{"compound": "absorbed moisture (a single H2O, molecular or as two -OH groups) in InGaZnO4 quenched to the amorphous state at 3 K/ps", "system": "at a site beside a void where it rests at charge 0 as two hydroxyls, with O bonded to Ga at 1.90 Å, In at 2.29 Å, and O bonded to Ga at 1.99 Å, Ga at 2.05 Å, Zn at 2.21 Å", "method": "HSE06", "remark": "a learned potential made the glass; not checked against measurements, and a related check on crystals missed; one site in one model", "energy of two hydroxyls relative to the intact molecule [eV]": -0.43}